{"formula": "ordered Ta0.5Nb0.5Sb", "sg": "Imm2", "xc": "PET-MAD-S 1.6 (machine-learned potential)", "bulk modulus K [GPa]": 119}
{"formula": "TiW3C2N2", "sg": "P3m1", "xc": "PET-OMAD-S (machine-learned potential)", "bulk modulus K [GPa]": 325}
{"formula": "ordered CdS0.5Te0.5", "sg": "P3m1", "case": "+4.5% biaxial strain in the (0001) plane, other dimensions held", "xc": "MACE-MPA-0 (machine-learned potential)", "remark": "without LO-TO splitting", "highest Γ-point phonon frequency [cm⁻¹]": 212}
{"formula": "Hf2Au3In3 intermetallic", "sg": "Amm2", "xc": "DFT-PBEsol", "remark": "doubtful", "volumetric mass density [g/cm^3]": 13.79}